Computed values

At the r2SCAN ΔSCF on r2SCAN+rVV10 geometries level, a surface Ir atom (bonded to 9 Ir, and to N of the adsorbate; 1.0 Å below the adsorbate-free surface's top heavy atom) beside intact adsorbed NO on Ir(111)-(2×2) with 0.25 ML of O in fcc sites (coverage 0.98 per nm²) shows a core-level Ir 4f7/2 binding energy (from the Fermi level, calibrated to one measured line) of 61.65 eV, a core-level Ir 4f7/2 binding-energy shift (relative to the substrate's own line) of 0.84 eV, an initial-state part of the Ir 4f7/2 shift (relative to the substrate's own line) of 0.61 eV and a final-state (screening) part of the Ir 4f7/2 shift (relative to the substrate's own line) of 0.23 eV.